Computed values

We ran r2SCAN+rVV10 on the 4-cation-layer rutile (P42/mnm) SnO2(110) slab in vacuum (each face: 1 O sites substituted by 2 Cl per site, 2×1 cell, 43 Å²) (remark: not checked against measurements) and found that its surface relaxation of the metal-layer spacing d_1,2 compared with the bulk crystal (first layer outermost, mean of both surfaces) is 0.5 % and its surface relaxation of the metal-layer spacing d_2,3 compared with the bulk crystal (first layer outermost, mean of both surfaces) is 0.1 %.